DFT results

When Mg-doped polar orthorhombic (Pca2_1) Hf0.5Zr0.5O2 with Mg on 3.12% of cation sites, compensating vacancies on 1.56% and uncompensated vacancies on 3.12% of the O sites (no applied stress, random alloy modelled by one Zr16Hf15MgO61 SQS, single-domain, axis convention: 1 the longest axis, 3 parallel to P on the fluorite-referenced branch) is calculated with r2SCAN+rVV10 (remark: not checked against measurements), the piezoelectric constant e33 is -1.35 C/m², the piezoelectric constant e31 is -0.92 C/m², the piezoelectric constant e32 is -1.25 C/m², the piezoelectric constant e15 is -0.02 C/m² and the piezoelectric constant e24 is 0.88 C/m².